DFT results

1. ScTaO4 (Pnc2), (010) surface, ending in O over O and ScTa, from the bulk band edges: hybrid DFT (HSE06) IP 9.76 eV
2. Ba2VO4 (I4/mmm), (100) surface, ending in Ba2VO4 over Ba2VO4, from the bulk band edges: r2SCAN+U IP 3.06 eV
3. Cs(NH3)OH (010) surface (P2_1/c, #14), outermost layer H, subsurface NH, from the bulk band edges: r2SCAN+rVV10 IP 4.83 eV
4. Pr2Ta2O7Cl2 (100) surface (C2/m, #12), outermost layer Cl (out of OCl), subsurface Pr, O (out of OCl) and O, from the bulk band edges: DFT (r2SCAN) (remark: 4f levels left out) IP 8.07 eV
5. ordered Mg0.6Hg0.4Se (1110) surface (I-4m2, #119), outermost layer Mg3Hg2Se5, subsurface Mg3Hg2Se5, from the bulk band edges: hybrid DFT (HSE06) IP 6.07 eV
6. MnSO4 (001) surface (Cmcm, #63), outermost layer a half layer of Mn, subsurface O, from the bulk band edges: hybrid DFT (HSE06) IP 6.59 eV
7. UH12C8O6 (011) surface (P-1, #2), outermost layer H, subsurface C and 2 H, from the bulk band edges: hybrid DFT (HSE06) IP 8.21 eV
8. Ba4Zr3TiO12 (110) surface (I4mm, #107), outermost layer a half layer of O, subsurface Ba2Zr2O2, from the bulk band edges: DFT (r2SCAN) IP 6.27 eV
9. H-type La2Si2O7 (010) surface (P-1, #2), outermost layer O, subsurface SiO, from the bulk band edges: DFT (r2SCAN) IP 7.17 eV
10. ordered Mg0.25Hg0.75Se (110) surface (I-42m, #121), outermost layer MgHgSe2, subsurface Hg2Se2, from the bulk band edges: r2SCAN+rVV10 IP 5.69 eV
11. La2CuS4 (001) surface (P2_1/c, #14), outermost layer S, subsurface Cu, from the bulk band edges: hybrid DFT (HSE06) IP 6.29 eV
12. Ba3BiRuIrO9 (Cc), (110) surface, ending in BaBi1.5 (out of Ba2Bi2) over O, 2 O and 2 O, from the bulk band edges: DFT (r2SCAN) IP 2.82 eV
13. SrCa3Sn2 (Pmc21), (001) surface, ending in Ca over Ca and Sn, from the bulk band edges: DFT (r2SCAN) IP 2.64 eV
14. SrGeO3 (012) surface (P2_1/c, #14), outermost layer O, subsurface 3 O, from the bulk band edges: hybrid DFT (HSE06) IP 7.62 eV
15. y-Y2Si2O7 (103) surface, outermost layer SiO2, subsurface Y2O3, from the bulk band edges: hybrid DFT (HSE06) IP 7.47 eV
16. cristobalite-type BAsO4 (112) surface (I-4, #82), outermost layer O, subsurface BAs, from the bulk band edges: DFT (r2SCAN) IP 10.84 eV
17. Ba2YTaO6 (Fm-3m), (100) surface, ending in YTaO4 over O, from the bulk band edges: hybrid DFT (HSE06) IP 6.12 eV
18. Cu3VTe3Se (11-20) surface (R3m, #160), outermost layer a half layer of Cu2Te2, subsurface CuVTeSe, from the bulk band edges: DFT (r2SCAN) IP 4.41 eV
19. SrLaCuSe3 (001) surface (Cmcm, #63), outermost layer a half layer of SrCuSe, subsurface Se, from the bulk band edges: hybrid DFT (HSE06) IP 5.61 eV
20. Mg(H2SO4)2(HSO4)2 (001) surface (P2_1/c, #14), outermost layer O, subsurface H (out of HO2), 2 O (out of HO2), H (out of HO), O, a half layer of S, O (out of HO), O, H (out of HO2), 2 O (out of HO2) and Mg, from the bulk band edges: r2SCAN+rVV10 IP 9.26 eV
21. Ba6Mg7F26 (123) surface (Immm, #71), outermost layer a half layer of F, subsurface F, 2 F, F, a half layer of F and MgF5, from the bulk band edges: hybrid DFT (HSE06) IP 9.65 eV
22. K2Na2IrO4 (10-2) surface (P2_1/c, #14), outermost layer K, subsurface Na, from the bulk band edges: hybrid DFT (HSE06) IP 3.51 eV
23. Cu2InO4 (I41/a), (101) surface, ending in O over O and 3 Cu, from the bulk band edges: DFT (r2SCAN) IP 6.71 eV
24. ordered Sr1.5Ca0.5Ge (011) surface (Ibam, #72), outermost layer Ge, subsurface Sr, from the bulk band edges: hybrid DFT (HSE06) IP 3.59 eV
25. LiSr3IrO6 (001) surface (C2/c, #15), outermost layer Sr, subsurface O, from the bulk band edges: hybrid DFT (HSE06) IP 2.97 eV
26. glaserite-type K3YV2O8 (01-12) surface, outermost layer O, subsurface KO, from the bulk band edges: hybrid DFT (HSE06) IP 7.51 eV
27. SbOF3 (P-1), (001) surface, ending in F over F and SbF, from the bulk band edges: hybrid DFT (HSE06) IP 11.23 eV
28. TlTbS2 (R-3m), (10-110) surface, ending in S over TlTb, from the bulk band edges: r2SCAN+rVV10 (remark: 4f levels left out) IP 4.79 eV
29. SrCu2O4 (001) surface (I4_1/a, #88), outermost layer a half layer of Cu, subsurface 2 O, from the bulk band edges: hybrid DFT (HSE06) IP 6.23 eV
30. C4H12CaO10 (010) surface (P-1, #2), outermost layer H, subsurface H and H, from the bulk band edges: r2SCAN+rVV10 IP 5.70 eV
31. Ag6BiF12 (001) surface (P-1, #2), outermost layer F, subsurface Ag and F, from the bulk band edges: hybrid DFT (HSE06) IP 6.79 eV
32. Al(IO3)3 (11-20) surface (P6_3, #173), outermost layer O, subsurface IO, a half layer of O, O, 2 I, a half layer of O, O, O and O, from the bulk band edges: DFT (r2SCAN) IP 8.52 eV